[PBE+D3] rhombohedral ordered In0.5Ga0.5Se (R3m) (remark: doubtful: the gap is so narrow that the bands may be inverted): directional harmonic mean hole mass ⟨1/m_h*⟩⁻¹ = 0.103 m0
[r2SCAN] tetragonal HfZr2TiO8 (I-4) (remark: doubtful: it includes the strain energy of another functional's geometry): formation energy per atom = -3.69 eV per atom
[rSCAN] trigonal ordered Cd0.5Hg0.5S (P3m1): formation energy per atom = -0.54 eV per atom
[r2SCAN] trigonal InGa2Al3N6 (P3m1) (remark: without LO-TO splitting): highest Γ-point phonon frequency = 838 cm^-1